Calculated properties

LAK gives Pt6TiHg (space group No. 123) (remark: doubtful: it includes the strain energy of another functional's geometry) a formation energy of -0.42 eV/atom. evGW0@r²SCAN gives indium(III) oxide (space group No. 36) (+3% biaxial strain in the (001) plane) a calculated band gap of 2.73 eV. Experiment gives unstrained In2O3 (bixbyite) an optical gap of 3.7 eV (onset of strong direct absorption, not the fundamental gap, optical absorption). PET-OMat-S (machine-learned potential) predicts that Mo2WTe6 (space group No. 12) (remark: doubtful: it includes the strain energy of another functional's geometry) has a formation energy of -0.13 eV/atom. TASK predicts that GaAl3P3Bi (space group No. 160) has an electron effective mass of 0.27 m_e. DFT (r2SCAN) predicts that calcium orthostannate (space group No. 139) has a density of 4.527 g/cm³, a mean distance to the nearest neighbour of 2.069 Å, a lattice constant a of 4.008 Å, a lattice constant c of 12.00 Å and a mean distance from the Sn site to its 6 nearest neighbours of 2.018 Å. DFT-PBEsol predicts that Al3In2Sc2N7 (space group No. 8) has a formation energy of -1.01 eV/atom. MACE-MPA-0 (machine-learned potential) predicts that Zr6B3N2 (space group No. 12) has a formation energy of -0.95 eV/atom. DFT (LDA) gives GaIn4As3Sb2 (space group No. 44) a density of states within about 0.2 eV of the Fermi level of 0.550 states/eV per atom. hybrid DFT (HSE06) gives CsRbNiCl5 (space group Imm2) a calculated band gap of 1.80 eV. r²SCAN+D4 predicts that IBrCl2 (space group No. 2) has a formation energy of -0.38 eV/atom. rev-vdW-DF2 gives Sb8Te3 (space group No. 166) a formation energy of -0.05 eV/atom. PBEsol+DMFT gives Ru6PtNi (space group No. 129) a largest lasting moment of a d shell in the paramagnet of 0.248 μB, a largest instantaneous moment of a d shell of 1.605 μB and a mass enhancement of the quasiparticles of 1.287. PET-MAD-S 1.6 (machine-learned potential) gives LiLaCaSSe2 (space group No. 63) a bulk modulus of 47 GPa. rev-vdW-DF2 gives ReTe2 (space group P-6m2) (remark: without LO-TO splitting) a highest zone-center phonon of 216 cm-1. GFN1-xTB (tight binding) predicts that In8N7Sb (space group P-4m2) has a lowest optical phonon at the zone centre (negative if imaginary) of 24.48 cm⁻¹. WC gives RuY2LiO6 (space group No. 12) (at 20 GPa) a magnetic moment of 0.30 μB/atom. PET-OMAD-S (machine-learned potential) gives Al5Rh4Nb (space group No. 123) a shear modulus (Hill average) of 92.97 GPa, a Young's modulus (Hill average) of 237.5 GPa, an elastic constant C11 of 294.4 GPa, an elastic constant C12 of 116.8 GPa, an elastic constant C13 of 131.2 GPa and an elastic constant C33 of 254.2 GPa. mBJ gives ordered Al0.8Ga0.2N (space group No. 82) a hole mass (harmonic mean over directions) of 0.730 m_e. MACE-MPA-0 (machine-learned potential) predicts that AgTiB (space group No. 164) has a bulk modulus of 122 GPa. HLE16 predicts that NiAs-type barium monoxide (space group No. 194) (-2% biaxial strain in the (10-10) plane) has a calculated smallest direct gap of 3.817 eV. When unstrained BaO (NaCl type, Fm-3m) is measured, the smallest direct gap is 3.98 eV (single crystal, 2 K, direct gap at X point). SevenNet-0 (machine-learned potential) predicts that La5N4As (space group No. 71) has a formation energy of -1.32 eV/atom. DFT (r2SCAN) gives CoMn3W2 (space group No. 166) (on the lattice of Nb2Mn3Co) a mean distance to the nearest neighbour of 2.490 Å and a mean distance from the W site to its 16 nearest neighbours of 2.828 Å. DFT (r2SCAN) predicts that CoRuAcO6 (space group No. 149) (-3% biaxial strain in the (10-10) plane, other dimensions held) has a density of states within about 0.2 eV of the Fermi level of 0.347 states/eV per atom, a spin polarisation near the Fermi level of 99.98 %, a largest spin moment on one atom of 1.622 μB, an energy relative to the unstrained cell of 25.71 meV/atom and a mean in-plane stress, positive in tension of -10.66 GPa. hybrid DFT (HSE06) predicts that Cu2SrO3 (space group No. 59) (at 10 GPa) has a density of states within about 0.4 eV of the Fermi level of 0.197 states/eV per atom.